Simulation summary

CaPuO$_4$(11$\bar{2}$0) surface in R$\bar{3}$m, 3.8 Å film | PBEsol+U+SOC | net magnetization: 0.26 μB/atom
MnWIr6 in P-6m2 | LDA (remark: not the ground state) | net magnetization: 0.29 μB/atom
Mg$_2$Sc$_3$Ni$_2$, film with its surfaces parallel to the (110) planes, about 11 Å thick (on the ordered crystal's own axes), with Cd for the outermost Mg | HSEsol | net magnetization: 0.10 μB/atom
Mn$_3$Fe$_3$Co(11$\bar{2}$0) surface in R3m, 6.1 Å film | optPBE-vdW (remark: not the ground state; doubtful) | net magnetization: 1.16 μB/atom
Ni$_5$Ge(010) surface in Cmmm, 15.5 Å film | HISS (remark: doubtful: the cells may be in different spin or electronic states, so their differences needn't come from the stated change) | net magnetization: 0.60 μB/atom
Ag2PbMnCl6 in R-3 | PBEsol+SOC | net magnetization: 0.50 μB/atom
Fr$_2$MoOCl$_5$ in I4mm | HSE06 | net magnetization: 0.11 μB/atom
RbLiRuF$_6$(11$\bar{2}$0) surface in P312, 7.9 Å film | HSE06 | net magnetization: 0.37 μB/atom
VSn$_2$(0001) surface in P6$_4$22, 12.1 Å film | LDA | net magnetization: 0.26 μB/atom
Hf$_2$MnIr(110) surface in P4/mmm, 9.0 Å film | HSE06 | net magnetization: 0.45 μB/atom
MnGaB in Cmmm, (100) surface, 8.4 Å film | r2SCAN | net magnetization: 0.72 μB/atom
PtNiF$_2$ in R$\bar{3}$m | HSE12 | net magnetization: 0.58 μB/atom
MnFe4Al3 in P4/mmm, (110) surface, 7.9 Å film | PBEsol | net magnetization: 0.74 μB/atom
CrRh$_3$, film with its surfaces parallel to the (100) planes, about 8 Å thick, with Ga for the outermost Cr | PBEsol | net magnetization: 0.14 μB/atom
Mg3Sc4Rh in P4/mmm, (110) surface, 6.9 Å film | HSE06 (remark: doubtful) | net magnetization: 0.16 μB/atom
Mg3MnO4 in I4/mmm, (100) surface, 10.6 Å film | r2SCAN+rVV10 (remark: not the ground state) | net magnetization: 0.62 μB/atom